DFT results

When the (111) surface plane of cubic BaF2 (d_slab = 7.2 Å) is calculated with DFT (PBE), the ionization potential is 7.20 eV.
We ran DFT (PBEsol) on the (100) surface plane of rutile SnO2 (P4_2/mnm, no. 136) (d_slab = 9.5 Å) and found that its ionization potential is 8.10 eV. In experiments on SnO2 (P42/mnm), the ionisation energy is 8.6 eV.
When the (11-20) surface plane of InAlPSb (R3m, no. 160) (d_slab = 10.5 Å) is calculated with RPBE, the ionization potential is 4.44 eV.
We ran DFT (PBEsol) on the (010) surface plane of Ta2O5 (Cmmm, no. 65) (d_slab = 6.5 Å) and found that its ionization potential is 5.65 eV.